DFT results

Q: What does MACE-MPA-0 (machine-learned potential) give for CsInCdBr6 in P312, #149?
A: The arithmetic mean of the Voigt and Reuss shear moduli is 5.25 GPa, the Hill-averaged Young's modulus is 13.80 GPa, the elastic modulus C11 is 23.35 GPa, the elastic modulus C12 is 10.55 GPa, the elastic modulus C13 is 7.23 GPa and the elastic modulus C33 is 17.02 GPa.